DFT results

1. β-Si$_{3}$N$_{4}$ [P6$_{3}$/m], Ge$_\text{Si}$-V$_\text{N}$ complex, charge 0, spin 1/2, on the N site with 3 Si at a mean 1.73 Å, about Cs symmetry, nucleus: N with 3 Si at 1.73 to 1.75 Å, 3.69 Å from the atom with the most spin, mean of 2 alike: r2SCAN on HSE06 geometries (remark: in a test radical the isotropic part was over 25% off the all-electron value) isotropic ¹⁴N hyperfine coupling a 8.87 MHz, axial ¹⁴N hyperfine coupling b (A∥ = a + 2b) 0.87 MHz
2. sinoite (Si$_{2}$N$_{2}$O), point defect Ge$_\text{Si}$, charge -1, spin 1/2, about C1 symmetry, nucleus: N with 2 Si at 1.66 to 1.67 Å and 1 Ge at 1.95 Å, 1.95 Å from the atom with the most spin: PBEsol on HSE06 geometries (remark: this charge is never the stable one) isotropic ¹⁴N hyperfine coupling a 69.9 MHz, axial ¹⁴N hyperfine coupling b (A∥ = a + 2b) 7.60 MHz, quadrupole coupling eQVzz/h of ¹⁴N -1.84 MHz, net spin on the atom (in its Voronoi cell) 0.173 electrons
3. wurtzite GaN [P63mc], Al on Ga's site next to a vacancy of Ga, charge 0, spin 3/2, about Cs symmetry, nucleus: N with 3 Ga at 1.92 to 1.93 Å, with the most spin, mean of 2 alike: DD-PBE0 on HSE06 geometries isotropic ¹⁴N hyperfine coupling a 11.4 MHz, axial ¹⁴N hyperfine coupling b (A∥ = a + 2b) 10.7 MHz, quadrupole coupling eQVzz/h of ¹⁴N 3.09 MHz, net spin on the atom (in its Voronoi cell) 0.690 electrons
4. B1 N1 [F$\bar{4}$3m], point defect H$_\text{i}$, charge 0, spin 1/2, about C3v symmetry, nucleus: N with 1 H at 1.05 Å and 3 B at 1.52 Å, 2.36 Å from the atom with the most spin: DFT-HSE06 isotropic ¹⁴N hyperfine coupling a 58.6 MHz, axial ¹⁴N hyperfine coupling b (A∥ = a + 2b) 10.6 MHz, quadrupole coupling eQVzz/h of ¹⁴N 0.24 MHz, field-gradient asymmetry η 0.00, net spin on the atom (in its Voronoi cell) 0.163 electrons, net s spin on the atom (in its PAW sphere) 0.020 electrons
5. Al1 N1, point defect N$_\text{Al}$, charge +1, spin 1/2, about Cs symmetry, nucleus: N with 3 Al at 1.81 to 1.82 Å, 2.53 Å from the atom with the most spin: DFT-HSE06 isotropic ¹⁴N hyperfine coupling a 13.4 MHz, axial ¹⁴N hyperfine coupling b (A∥ = a + 2b) 4.83 MHz, quadrupole coupling eQVzz/h of ¹⁴N -0.23 MHz, field-gradient asymmetry η 0.55, net spin on the atom (in its Voronoi cell) 0.096 electrons, net s spin on the atom (in its PAW sphere) 0.006 electrons